DFT results

[B2GP-PLYP-D3(BJ)//ωB97X-D3(BJ)] gaseous Co(OAc)3⁺, doublet, cation of: tris(acetato)cobalt (remark: spin-contaminated): ΔEel(doublet → quartet) = 0.81 eV
[r2SCAN-D4//ωB97X-D3(BJ)] gaseous CoCp(CO)(thf)⁺, doublet, cation of: carbonyl(cyclopentadienyl)(tetrahydrofuran)cobalt: ΔEel(doublet → quartet) = 0.91 eV
[ωB97M-V//ωB97X-D3(BJ)] gaseous Ni(Me-amd)2⁺, doublet, cation of: bis(N,N'-dimethylacetamidinato)nickel: ΔEel(doublet → quartet) = 0.56 eV